First-principles data

At the DFT-r2SCAN level, an extra Ag atom in organosilicate glass (SiCOH) with one methyl group to three Si (q = +1, average of the lowest-energy sites of the cells) (remark: this method missed its lab check; the glass is a bond-switching model) shows a distance from Ag to its nearest atom of 2.34 Å. According to DFT-r2SCAN, an Ag atom dissolved interstitially in amorphous SiOCN with 11% H content (q = 0, average of the lowest-energy sites of the cells) (remark: this method missed its lab check; the glass is a bond-switching model) has a distance from Ag to its nearest atom of 2.47 Å. At the DFT-r2SCAN level, interstitial silver atom at a 90° Shockley partial dislocation in cubic Ge in Fd3̄m, #227 (Burgers vector 1/6⟨112⟩, line along ⟨110⟩, glide plane (111), core structure: glide set, with the double-period reconstruction, one defect per 16.1 Å of line) shows a distance from Ag to its nearest atom (in the bulk, charge +1) of 2.60 Å and a Löwdin charge of Ag (in the bulk, charge +1) of 0.84 e.